Computed values

r²SCAN gives V₆NiPd (space group Pm3̄) a real dielectric function ε_1(633 nm) of -15 and an imaginary dielectric function ε_2(633 nm) of 40.